With r²SCAN, we obtain for a ZnIn₂SnAs₄(102) slab (I4̄2m) an ionization potential (IP) of 5.06 eV.